Calculated properties

bare C54-TiSi2(001), surface Ti atom (bonded to H and 8 Si, and to C and Ga of the adsorbate; 0.1 Å above the adsorbate-free surface's top heavy atom) beside intact adsorbed GaMe3, coverage 0.64 per nm² | r2SCAN+rVV10 (remark: the thin slab distorts; the surface is metastable, as it has a lower form; at best metastable, as a reacted form is lower) | bond length Ti-H 2.11 Å | shortest bond length Ti-Si 2.62 Å | longest bond length Ti-Si 2.87 Å | bond length Ti-C (to the adsorbate) 2.62 Å | bond length Ti-Ga (to the adsorbate) 3.10 Å